monoclinic hafnium(IV) oxide, oxygen divacancy (VO–VO), charge -1, spin 1/2, on the O site with 4 Hf at a mean 2.20 Å and the O site with 4 Hf at a mean 2.20 Å, about Ci symmetry, nucleus: Hf with 7 O at 2.02 to 2.25 Å, 3.91 Å from the atom with the most spin, mean of 2 alike / HSE06 (remark: hardly checked against measurements for such a metal; the orbital term is left out, and may be large; the isotropic part lacks core polarization) / principal ¹⁷⁷Hf hyperfine value (smallest in size) 3.62 MHz / principal ¹⁷⁷Hf hyperfine value (middle in size) 3.73 MHz / principal ¹⁷⁷Hf hyperfine value (largest in size) 4.09 MHz